| crystal | symmetry | case | functional | remark | result |
|---|---|---|---|---|---|
| BiAsSe3 | R3m | at 2 GPa | r²SCAN+rVV10 | - | volume per atom 24.8 Å3/atom |
| NbW3RuC5 | P3m1 | - | DFT-LDA | doubtful: it includes the strain energy of another functional's geometry | enthalpy of formation -0.09 eV atom⁻¹ |
| SrMg2PAs | I4mm | - | DFT (PBEsol) | - | average electron effective mass 0.25 m₀ |
| MgSnF6 | C2/m | - | DFT (PBEsol) | - | volume per atom 14.6 Å3/atom |
| Sr3Ti2ZrO9 | P-3m1 | - | DFT (PBEsol) | - | lowest optical-branch frequency at the BZ center (negative for an imaginary mode) -35.08 cm⁻¹; orientationally averaged electronic relative permittivity ε_r,∞ 5.628; orientationally averaged refractive index in the long-wavelength limit 2.372; signed birefringence (n_ε − n_ω) -0.003 |
| In2AuBi3 | Cm | - | HSE12s+SOC | - | volume per atom 28.8 Å3/atom |
| LiYCl4 | C2/m | +1% [010] uniaxial strain | r²SCAN+D3(BJ) | without LO-TO splitting | ω_max(Γ) 310 cm⁻¹ |
| Mg3NiO4 | Pm-3m | +3% [110] uniaxial strain | r²SCAN+rVV10 | - | net magnetization 0.00 μ_B/atom |
| Rb2KTlI4 | P2/m | +2.4% [100] uniaxial strain | DFT (PBEsol) | - | E(ε) − E(0) 0.815 meV per atom; longitudinal stress in uniaxial tension (+) or compression (−) 0.248 GPa |
| Zr2N2O | C2/m | - | HSE06 hybrid DFT | - | calculated band gap 3.29 eV |
| ScTa2 | Fd-3m | - | DFT (PBEsol) | - | density of states within about 0.2 eV of the Fermi energy 2.191 states/eV per atom; free-carrier plasma energy averaged over all directions 4.576 eV; orientation-averaged ρλ product 6.719 10⁻¹⁶ Ω m² |
| Al4AsTe3 | I4/mmm | - | SevenNet-0 (machine-learned potential) | - | Voigt–Reuss–Hill shear modulus 21.24 GPa; Hill-averaged Young's modulus 51.73 GPa; single-crystal elastic constant C11 96.38 GPa; single-crystal elastic constant C12 -2.37 GPa; single-crystal elastic constant C13 12.76 GPa; single-crystal elastic constant C33 45.39 GPa |